Simulation summary

Ti2NbGe2 [P4/mbm], (100) surface, 10.2 Å film by BEEF-vdW -> surface energy 2.26 J/m²
ScZr3Sn2 [#115], neutral Zr vacancy (8-fold site), 24-atom supercell, elemental reference states by LDA (remark: doubtful: it includes the strain energy of another functional's geometry) -> formation energy 1.60 eV
AlGaGe2Se2 [#10] by PET-OMat-S+D3(BJ) (machine-learned potential) -> bulk modulus 36 GPa
Ca2Ag3AlSn4 [#115] by GGA-PBEsol -> density of states within about 0.4 eV of the Fermi level 0.222 states/eV per atom
HfTiZr8In2 [#12] by HISS -> volume 22.4 Å³ per atom
LuHOSe [#11] by HSE06 -> calculated smallest direct gap 3.793 eV
Pd6Au5In [#71], neutral Pd vacancy (next to 7 Au, 1 In and 4 Pd), 36-site supercell by r²SCAN -> mean outward shift of the defect site's first shell of neighbours -0.048 Å, largest shift of a host atom 0.111 Å
uranium diantimonide [#129] by r²SCAN (remark: doubtful: the cells may be in different spin or electronic states, so their differences needn't come from the stated change) -> density of states within about 0.4 eV of the Fermi level 1.358 states/eV per atom